formula  space group  case  functional  remark  result
Ag5Al  P-62m  (10-10) surface, 12.8 Å film  HSE  doubtful  density of states within about 0.2 eV of the Fermi level 0.233 states/eV per atom
Hg6S5Te  C2  chlorine on the sulfur site (site 3 of 3), 1 in every 15 substituted  r²SCAN+D3(BJ)  doubtful: two programs disagree under rev-vdW-DF2  change in volume per atom -1.678 %
SnGe5  P6_3mc  -  HISS  -  theoretical gap between filled and empty levels 0.023 eV
InSbSnS(11-20) slab  R3m  thickness t = 4.8 Å  r²SCAN+rVV10  -  ionization energy 5.2 eV
Ti2Ta5Nb  I4/mmm  neutral tantalum antisite on the niobium site, 32-atom supercell  GGA-PBEsol  -  density of states within about 0.4 eV of the Fermi level 1.475 states/eV per atom
LaZnSi  P-6m2  (11-20) surface, 16.7 Å film  AM05  -  density of states within about 0.2 eV of the Fermi level 0.841 states/eV per atom
MnP-type NiGe(010) slab  -  thickness t = 3.4 Å  MACE-MPA-0 (machine-learned potential)  -  surface energy 1.1 J/m2
YLu5Ru4Ni2  I4/mmm  -  HISS  -  theoretical band gap 0.0 eV
Hf2RhAu3(110) slab  P4mm  thickness t = 9.8 Å  r²SCAN+SOC  -  work function 4.6 eV
HfCoGe2  P4/nmm  -  r²SCAN  -  lattice constant a 3.772 Å; lattice constant c 8.778 Å
CsNaTlBi  R3m  neutral thallium self-interstitial, 32-atom supercell  r²SCAN+D4  doubtful  net spin moment of the cell 0.334 μB; largest spin moment on one atom 0.049 μB
TaIr2  Pnma  Ti substituting for Ta, 1 in 8  OFR2  doubtful: it includes the strain energy of another functional's geometry  substitution energy -0.5 eV